DFT (PBEsol) predicts that rhombohedral Be2S2Se3Zn3 [R3m] (remark: without LO-TO splitting) has a highest Γ-point phonon frequency of 596 cm⁻¹.
MACE-MPA-0 (machine-learned potential) predicts that tetragonal Cu2Ni2Ti [I4/mmm] (remark: without LO-TO splitting) has a highest Γ-point phonon frequency of 237 cm⁻¹.
DFT-LDA predicts that InGa2Se2 [R3m] (remark: without LO-TO splitting) has a highest Γ-point phonon frequency of 168 cm⁻¹.
r²SCAN+D3(BJ)-ATM predicts that rhombohedral barium hafnium sulfide (BaHfS3) [R-3c] (remark: without LO-TO splitting) has a highest Γ-point phonon frequency of 451 cm⁻¹.
MACE-MPA-0 (machine-learned potential) gives monoclinic MgO5SiSn [Cc] (remark: without LO-TO splitting) a highest Γ-point phonon frequency of 933 cm⁻¹.
DFT (PBEsol) predicts that tetragonal Au2CaGeTi [I-4m2] (remark: without LO-TO splitting) has a highest Γ-point phonon frequency of 226 cm⁻¹.
DFT (PBEsol) gives Pt2Cu2Al [I4/mmm] (remark: without LO-TO splitting) a highest Γ-point phonon frequency of 355 cm⁻¹.
DFT (PBEsol) predicts that monoclinic Lu4S3SeTe3 [C2] (remark: without LO-TO splitting) has a highest Γ-point phonon frequency of 324 cm⁻¹.
DFT (PBEsol) predicts that tetragonal ClCs4I4Tl [I4] (+1.6% axial strain along [100] at fixed cross-section) (remark: without LO-TO splitting) has a highest Γ-point phonon frequency of 111 cm⁻¹.
HSEsol predicts that NbSi2 [Cmcm] (remark: without LO-TO splitting) has a highest Γ-point phonon frequency of 454 cm⁻¹.
r2SCAN meta-GGA predicts that KHg2BSe2S2 [Pmn21] (on the lattice of AgHg2BSe2S2) (remark: doubtful: this method may have relaxed the cell to another structure than the given one; without LO-TO splitting) has a highest Γ-point phonon frequency of 663 cm⁻¹.
r2SCAN meta-GGA predicts that rhombohedral P2ScTi [R-3m] (remark: without LO-TO splitting) has a highest Γ-point phonon frequency of 362 cm⁻¹.
DFT (PBEsol) gives Ag2ZnPbS4 [I-42m] (at 3 GPa) (remark: without LO-TO splitting) a highest Γ-point phonon frequency of 317 cm⁻¹.
DFT (PBEsol) gives La2RhNi2 [Immm] (remark: without LO-TO splitting) a highest Γ-point phonon frequency of 229 cm⁻¹.
DFT (PBEsol) predicts that orthorhombic AlAs2In3Sb2 [Pmm2] (remark: without LO-TO splitting) has a highest Γ-point phonon frequency of 316 cm⁻¹.
DFT (PBEsol) predicts that wurtzite cadmium selenide [P63mc] ((0001) plane strained biaxially by -0.5%) (remark: without LO-TO splitting) has a highest Γ-point phonon frequency of 187 cm⁻¹.